First-principles data

At the DFT (PBEsol) level, the W5Re2(110) surface in C2/m (4.3 Å slab) shows a mean nearest-neighbour (NN) spacing of 2.485 Å, a height difference between the highest and lowest nuclei in the film of 3.121 Å and a minimum distance between any two atoms of 2.447 Å. According to DFT (PBEsol), the (010) surface of TaNbP4 in Cm (9.7 Å film) has a mean nearest-neighbour (NN) spacing of 2.400 Å, a height difference between the highest and lowest nuclei in the film of 8.182 Å and a minimum distance between any two atoms of 2.173 Å. At the DFT (PBEsol) level, the AgInSe2(100) surface in P4/nmm (5.9 Å slab) shows a mean nearest-neighbour (NN) spacing of 2.666 Å, a height difference between the highest and lowest nuclei in the film of 4.077 Å and a minimum distance between any two atoms of 2.570 Å. At the DFT (PBE) level, the K2TiF6(10-10) surface in P-3m1 (10.1 Å slab) shows a mean nearest-neighbour (NN) spacing of 2.080 Å, a height difference between the highest and lowest nuclei in the film of 8.259 Å and a minimum distance between any two atoms of 1.868 Å. At the PBE+D3(BJ) level, a sheet of ScNbSe4 in P2/m (2 layers) shows a mean nearest-neighbour (NN) spacing of 2.594 Å, a height difference Δz between the highest and lowest atoms of 9.185 Å and a mean layer spacing of 5.978 Å. According to DFT (PBE), the NbNiSi(110) surface in F-43m (8.0 Å slab) has a mean nearest-neighbour (NN) spacing of 2.395 Å, a height difference between the highest and lowest nuclei in the film of 6.197 Å and a minimum distance between any two atoms of 2.330 Å. According to DFT (PBEsol), the Ti4MoN5(100) surface in C2/m (8.6 Å slab) has a mean nearest-neighbour (NN) spacing of 1.983 Å, a height difference between the highest and lowest nuclei in the film of 7.443 Å and a minimum distance between any two atoms of 1.887 Å. According to DFT (PBEsol), the AuAl(001) surface in Pnma (9.4 Å slab) has a mean nearest-neighbour (NN) spacing of 2.568 Å, a height difference between the highest and lowest nuclei in the film of 7.825 Å and a minimum distance between any two atoms of 2.544 Å. At the DFT (PBEsol) level, the Si9C(11-20) surface in R3m (7.4 Å slab) shows a mean nearest-neighbour (NN) spacing of 2.182 Å, a height difference between the highest and lowest nuclei in the film of 6.639 Å and a minimum distance between any two atoms of 1.815 Å. At the DFT (PBEsol) level, the WMoN(100) surface in I-4m2 (4.2 Å slab) shows a mean nearest-neighbour (NN) spacing of 2.082 Å, a height difference between the highest and lowest nuclei in the film of 2.497 Å and a minimum distance between any two atoms of 2.043 Å. According to r2SCAN meta-GGA, the (11-20) surface of GeSnSSe in R3m (4.0 Å film) has a mean nearest-neighbour (NN) spacing of 2.544 Å, a height difference between the highest and lowest nuclei in the film of 2.096 Å and a minimum distance between any two atoms of 2.533 Å. At the PBE+D3(BJ) level, a freestanding sheet of InP in P4/nmm (number of layers: 1) shows a mean nearest-neighbour (NN) spacing of 2.676 Å, a height difference Δz between the highest and lowest atoms of 3.136 Å and an a-axis length of 4.338 Å. At the DFT (PBEsol) level, the InGaS3(010) surface in Cc (13.3 Å slab) shows a mean nearest-neighbour (NN) spacing of 2.297 Å, a height difference between the highest and lowest nuclei in the film of 12.37 Å and a minimum distance between any two atoms of 2.166 Å. At the DFT (PBEsol) level, the ordered Hf0.5Zr0.5Au2(100) surface in C2/m (4.4 Å slab) shows a mean nearest-neighbour (NN) spacing of 2.870 Å, a height difference between the highest and lowest nuclei in the film of 2.877 Å and a minimum distance between any two atoms of 2.862 Å. At the DFT (PBE) level, the rock-salt YS(001) surface in Fm-3m (8.3 Å slab) shows a mean nearest-neighbour (NN) spacing of 2.677 Å, a height difference between the highest and lowest nuclei in the film of 5.891 Å and a minimum distance between any two atoms of 2.574 Å. According to DFT (PBEsol), the Li6AgZn(10-10) surface in R-3m (3.9 Å slab) has a mean nearest-neighbour (NN) spacing of 2.638 Å, a height difference between the highest and lowest nuclei in the film of 4.238 Å and a minimum distance between any two atoms of 2.522 Å. At the DFT (PBE) level, the MgGeN2(11-20) surface in P3m1 (6.5 Å slab) shows a mean nearest-neighbour (NN) spacing of 1.862 Å, a height difference between the highest and lowest nuclei in the film of 5.262 Å and a minimum distance between any two atoms of 1.743 Å. At the DFT (PBE) level, a (001) film of Sr2MnO4 (about 12 Å thick, with Ca for the outermost Sr) shows a mean nearest-neighbour (NN) spacing of 2.083 Å, a height difference Δz between the highest and lowest atoms of 10.14 Å and a nearest-neighbour separation between a substitutional atom and the host film of 2.478 Å. At the DFT (PBEsol) level, the ordered WGe0.5Si1.5(010) surface in Amm2 (9.1 Å slab) shows a mean nearest-neighbour (NN) spacing of 2.529 Å, a height difference between the highest and lowest nuclei in the film of 7.363 Å and a minimum distance between any two atoms of 2.489 Å. At the DFT (PBE) level, the Ge2N2O(010) surface in Cmc21 (8.8 Å slab) shows a mean nearest-neighbour (NN) spacing of 1.786 Å, a height difference between the highest and lowest nuclei in the film of 7.380 Å and a minimum distance between any two atoms of 1.733 Å. At the DFT (PBE) level, the InGaAsSb(11-20) surface in R3m (4.4 Å slab) shows a mean nearest-neighbour (NN) spacing of 2.562 Å, a height difference between the highest and lowest nuclei in the film of 3.192 Å and a minimum distance between any two atoms of 2.443 Å. According to DFT (PBEsol), the (11-20) surface of δ′-NbN in P63/mmc (8.9 Å film) has a mean nearest-neighbour (NN) spacing of 2.106 Å, a height difference between the highest and lowest nuclei in the film of 7.346 Å and a minimum distance between any two atoms of 2.014 Å. According to DFT-LDA, the MoSi2-type Au2Al(110) surface in I4/mmm (7.0 Å slab) has a mean nearest-neighbour (NN) spacing of 2.709 Å, a height difference between the highest and lowest nuclei in the film of 4.712 Å and a minimum distance between any two atoms of 2.706 Å. According to DFT (PBE), the W2Mo5(110) surface in C2/m (13.0 Å slab) has a mean nearest-neighbour (NN) spacing of 2.651 Å, a height difference between the highest and lowest nuclei in the film of 12.05 Å and a minimum distance between any two atoms of 2.548 Å. At the DFT (PBEsol) level, the ilmenite-type CdSnO3(11-20) surface (11.0 Å slab) shows a mean nearest-neighbour (NN) spacing of 2.072 Å, a height difference between the highest and lowest nuclei in the film of 10.14 Å and a minimum distance between any two atoms of 1.994 Å. At the DFT (PBE) level, the ordered Mg0.5Hg0.5S(11-20) surface in R3m (8.3 Å slab) shows a mean nearest-neighbour (NN) spacing of 2.442 Å, a height difference between the highest and lowest nuclei in the film of 6.821 Å and a minimum distance between any two atoms of 2.397 Å. According to DFT (PBEsol), a freestanding sheet of ordered Sn0.75Ge0.25Se has a mean nearest-neighbour (NN) spacing of 2.642 Å, a height difference Δz between the highest and lowest atoms of 2.717 Å, an a-axis length of 8.365 Å, a lattice constant b of 8.482 Å, an average distance between Ge and its 5 nearest neighbours of 2.892 Å and an average distance between Sn and its 5 nearest neighbours of 2.925 Å. According to DFT (PBEsol), the V2MnFe(110) surface in P4/mmm (4.0 Å slab) (remark: doubtful) has a mean nearest-neighbour (NN) spacing of 2.286 Å, a height difference between the highest and lowest nuclei in the film of 1.956 Å and a minimum distance between any two atoms of 2.284 Å. At the PBE+D3(BJ) level, a freestanding sheet of TiGePTe2 in R3m (3-layer stack) shows a mean nearest-neighbour (NN) spacing of 2.652 Å, a height difference Δz between the highest and lowest atoms of 26.74 Å and a mean layer spacing of 9.941 Å. At the DFT (PBEsol) level, the wurtzite GaN(11-20) surface (8.0 Å slab) shows a mean nearest-neighbour (NN) spacing of 1.895 Å, a height difference between the highest and lowest nuclei in the film of 6.401 Å and a minimum distance between any two atoms of 1.836 Å. According to DFT (PBE), the 2H-AlP(10-10) surface (16.8 Å slab) has a mean nearest-neighbour (NN) spacing of 2.353 Å, a height difference between the highest and lowest nuclei in the film of 14.99 Å and a minimum distance between any two atoms of 2.262 Å. According to r2SCAN meta-GGA, the ordered MgS0.5Se0.5(110) surface in P4/mmm (8.0 Å slab) has a mean nearest-neighbour (NN) spacing of 2.599 Å, a height difference between the highest and lowest nuclei in the film of 5.706 Å and a minimum distance between any two atoms of 2.487 Å.